Simulation summary

[r2SCAN+rVV10//rev-vdW-DF2] chd adsorbed on Rh(111) precovered with 2.5 Me-amd per nm², 1.57 nm² cell, Me-amd: N,N'-dimethylacetamidinate, chd: 1,3-cyclohexadiene (remark: the same calculation in rev-vdW-DF2 missed its lab check on clean surfaces; the slab's lower magnetic state isn't used; the clean surface's cell may differ in width): change in adsorption energy relative to the clean surface (positive = weaker binding) = 0.56 eV
[r2SCAN+rVV10//rev-vdW-DF2] HBr adsorbed on Mo(321) precovered with 6.3 Br per nm², 1.11 nm² cell (remark: the same calculation in rev-vdW-DF2 missed its lab check on clean surfaces; it binds differently on the clean surface): change in adsorption energy relative to the clean surface (positive = weaker binding) = 0.44 eV